Compound  Case  Functional  Contribution of chlorine 3p atomic orbitals to the molecular orbital that loses an electron on vertical ionization [%]  r.m.s. radius of the orbital that loses an electron on vertical ionisation [Å]
gaseous NbCl5(NCMe)  name: (acetonitrile)pentachloroniobium  ωB97M-V//ωB97X-D3(BJ)  100  2.4